Task: estimate the HSE12s result for cubic CsPRb2 in Fm-3m.
Answer: calculated smallest direct gap 1.683 eV, hole mass (harmonic mean over directions) 0.939 m_e, shear modulus (Hill average) 6.71 GPa, Young's modulus (Hill average) 17.60 GPa, elastic constant C11 20.58 GPa and elastic constant C12 13.15 GPa

Experiment gives Lu2O3 (cubic, Ia-3) a band gap of 5.8 eV.
Task: estimate the r²SCAN result for Lu2O3 in Pbcn.
Answer: calculated smallest direct gap 4.691 eV

Q: What does r²SCAN give for double perovskite Sr2AlTaO6 in Fm-3m (+1% biaxial strain in the (110) plane)?
A: The calculated smallest direct gap is 4.083 eV.

Task: estimate the HSE06 result for rhombohedral ordered Ga0.375Al0.625As in R3m.
Answer: calculated smallest direct gap 1.889 eV

Task: estimate the LDA result for tetragonal ordered Si0.125Ge0.875 in P-4m2 (-3% [110] uniaxial strain) (remark: doubtful: the gap is so narrow that the bands may be crossed or inverted).
Answer: calculated smallest direct gap 0.172 eV

Task: estimate the LAK result for rhombohedral Pb3Se4Sn2Te in R3m (+4.5% [0001]/[1-100] shear strain).
Answer: calculated smallest direct gap 0.605 eV

As measured, unstrained SSn (α, orthorhombic) has a smallest direct gap of 1.3 eV.
Task: estimate the HSE06 result for hexagonal SSn in P63mc (same cell size and shape as SnSe).
Answer: calculated smallest direct gap 1.027 eV

Q: What does M06-2X give for monoclinic Ag3As2O8Sc in C2/m?
A: The calculated smallest direct gap is 6.272 eV.

Task: estimate the r²SCAN result for tetragonal Co2GeS4 in I-42m.
Answer: calculated smallest direct gap 1.298 eV

Task: estimate the PBEsol result for rhombohedral In2N7Sc3Y2 in R3m (-4.5% equibiaxial strain in (0001)).
Answer: calculated smallest direct gap 0.745 eV

Q: What does HISS+SOC give for monoclinic Pb6S5Se in C2/m?
A: The calculated smallest direct gap is 0.319 eV.

Experimentally, HfO2 (phase not stated) has a smallest direct gap of 5.9 eV.
Q: What does HSE06 give for orthorhombic HfO2 in Pca21?
A: The calculated smallest direct gap is 6.300 eV.